{"compound": "GaAs", "space_group": "F-43m", "system": "screw-oriented perfect dislocation, Burgers vector 1/2⟨110⟩, line along ⟨110⟩, core structure: glide set, reconstructed with a double period, dipole array with cores 20 Å apart", "method": "HSE06 on r2SCAN geometries", "remark": "not checked against measurements", "line energy (core and elastic parts) [eV/Å]": 0.797}